Computed values

InGaZnO₄ (amorphous), Ga atom (bonded to 5 O; to 4 O without the defect; 3.04 Å from the defect) at interstitial H (charge -1; as H on metal; nearest metals Ga at 1.7 Å, Zn at 1.7 Å, Ga at 3.0 Å, In at 3.3 Å and Ga at 3.4 Å); LAK on r2SCAN geometries (remark: such values missed their lab check; a learned potential made the glass; the structure isn't a minimum in HSE06; usually not the lowest form at this charge); ⁷¹Ga C_Q: 19.7 MHz
(101)-oriented α-cristobalite SiO₂ with a single-silanol surface concentration of 4.9 × 10¹⁴ cm⁻², N atom (in a molecule with no bond to the surface; bonded to 2 C and Si; accepting an H bond from O) of intact adsorbed SiMe3(NMe2), surface coverage 0.61 nm⁻²; HSE06 ΔSCF on r2SCAN+rVV10 geometries (remark: its lab check passed, but had no case like this); N 1s core-level binding energy (CLBE, from the surface's pre-adsorption vacuum level, aligned to one measured peak): 404.39 eV
monoclinic hafnium oxide, Ag at an interstitial site (Agᵢ), total magnetic moment 0 μB for q = +1 and 1 μB for q = 0; DD-r2SCAN (remark: one charge is never the lowest (negative U)); generalised configuration coordinate offset ΔQ between the +1 and 0 charge states: 2.72 amu^½ Å; largest atomic displacement between the +1 and 0 charge states: 0.15 Å
AlMe3 adsorbed on Si(111), with one CH3 on each top Si atom, adsorbed without dissociation, 0.87/nm²; r2SCAN+rVV10 (remark: not checked against measurements; counts from the monomer, though the vapour can be largely dimers); adsorption energy (negative if bound): -0.46 eV
Cl adsorbed on clean Mo(100), coverage 20.2 nm⁻², 0.79 nm² surface cell; r2SCAN+rVV10 (remark: a rebuilt layer, which a real surface needn't reach; r2SCAN+rVV10's magnetism here may be an artefact); number of severed backbonds in the slab cell: 22